DFT results

[BEEF-vdW] Zr4CuPdAs6 (I-42m) (remark: doubtful): energy of mixing from Zr2PdAs3 and Zr2CuAs3 in the P-4m2 structure = -5.197 meV/atom